Simulation summary

formula & case & method & remark & through-thickness polarization induced by a 1 MV/cm field (polarity with the stronger response) [μC cm⁻²] & energy density ∫E dP on charging to 1 MV/cm in the softer of the two out-of-plane directions [J/cm³] \\
\hline
rutile TiO2 supercell (8 formula units) with 1 Al and 1 Ta substituting for Ti atoms & pseudomorphic (101) film on MoO2, lowest-energy arrangement identified, space group P1, parent rutile axes, single-domain constant-strain response at 0 K & r²SCAN+rVV10 with PBEsol's Born charges and ε∞ & this method missed its lab check; for one orientation of the dopants; the cell is polar, so this may be a frozen ferroelectric's response; r2SCAN+rVV10 missed a lab check of how strain shifts anatase's soft mode; undoped rutile TiO2 comes out much too soft & 9.33 & 4.14 \\
hafnium-alloyed rutile TiO2 containing 1 Hf in place of Ti per 8 formula units & single-domain pseudomorphic (101) film on SnO2, P1 symmetry, referred to the ideal rutile axes, at constant strain and 0 K & r²SCAN+rVV10 with PBEsol's Born charges and ε∞ & this method missed its lab check; for one orientation of the dopants; the cell is polar, so this may be a frozen ferroelectric's response; r2SCAN+rVV10 missed a lab check of how strain shifts anatase's soft mode; undoped rutile TiO2 comes out much too soft & 12.49 & 6.14 \\
rutile TiO2 supercell (8 formula units) with 1 Al and 1 Ta substituting for Ti atoms & lowest-energy configuration found, (110) film under +2% biaxial strain, space group P1, ideal rutile axes with a ≤ b, single domain, constant strain, 0 K & DFT (PBEsol) & the same calculation in r2SCAN+rVV10 missed its lab check; for one orientation of the dopants; seems to include a switch that may be irreversible; the cell is polar, so this may be a frozen ferroelectric's response; r2SCAN+rVV10 missed a lab check of how strain shifts anatase's soft mode; undoped rutile TiO2 comes out much too soft & 22.14 & 4.44 \\
rutile TiO2 with 2 Al for Ti and 1 O vacancy in 8 formula units & lowest arrangement found, (110) film strained 50% of the way to the lattice of IrO2, space group Cm, the ideal rutile cell's axes a ≤ b, single domain at 0 K and fixed strain & DFT (LDA) & the same calculation in r2SCAN+rVV10 missed its lab check; r2SCAN+rVV10 missed a lab check of how strain shifts anatase's soft mode; undoped rutile TiO2 comes out much too soft & 3.31 & 1.71 \\
rutile cell of 8 TiO2 formula units with 2 Ti replaced with Sc and 1 O atom removed & Imm2 configuration, lowest in energy of those found, (110) film with biaxial strain η = +2%, axes in the ideal rutile setting, b ≥ a, single domain at T = 0 K and constant strain & r²SCAN+rVV10 with PBEsol's Born charges and ε∞ & this method missed its lab check; functionals disagree on whether it's polar; for one orientation of the dopants; r2SCAN+rVV10 missed a lab check of how strain shifts anatase's soft mode; undoped rutile TiO2 comes out much too soft & 2.02 & 1.01 \\
rutile cell of 16 TiO2 formula units with 2 Ti replaced with Al and 1 O atom removed & lowest arrangement found, (110) film strained 50% of the way to the lattice of RuO2, space group Cm, the ideal rutile cell's axes a ≤ b, single domain at 0 K and fixed strain & r²SCAN+rVV10 with PBEsol's Born charges and ε∞ & this method missed its lab check; the rutile cell can't hold a distortion that may lower it; for one orientation of the dopants; the cell is polar, so this may be a frozen ferroelectric's response; r2SCAN+rVV10 missed a lab check of how strain shifts anatase's soft mode; undoped rutile TiO2 comes out much too soft & 8.53 & 4.27 \\
silicon-alloyed rutile TiO2 containing 1 Si in place of Ti per 8 formula units & (110) film clamped to the lattice of RuO2, space group P1, the ideal rutile cell's axes a ≤ b, single domain at 0 K and fixed strain & r²SCAN+rVV10 with PBEsol's Born charges and ε∞ & this method missed its lab check; for one orientation of the dopants; seems to include a switch that may be irreversible; the cell is polar, so this may be a frozen ferroelectric's response; r2SCAN+rVV10 missed a lab check of how strain shifts anatase's soft mode; undoped rutile TiO2 comes out much too soft & 14.22 & 6.17 \\
rutile TiO2 with 2 Ga for Ti and 1 O vacancy in 8 formula units & lowest arrangement found, (110) film clamped to the lattice of IrO2, space group P1, the ideal rutile cell's axes a ≤ b, single domain at 0 K and fixed strain & r²SCAN+rVV10 with PBEsol's Born charges and ε∞ & this method missed its lab check; for one orientation of the dopants; the cell is polar, so this may be a frozen ferroelectric's response; r2SCAN+rVV10 missed a lab check of how strain shifts anatase's soft mode; undoped rutile TiO2 comes out much too soft & 8.72 & 4.79 \\